DFT-r2SCAN predicts that LaAlGe in I4$_1$md (+1.2% (001) biaxial strain) has a strain-induced change in total energy of 2.757 meV atom⁻¹ and an average of the two in-plane principal stresses (tension taken as positive) of 1.483 GPa.
PET-MAD-S 1.6 (machine-learned potential) gives ScInN2 in P4/mmm (+2.4% shear strain between [001] and [110]) a strain-induced change in total energy of 2.961 meV atom⁻¹ and a shearing stress of 3.264 GPa.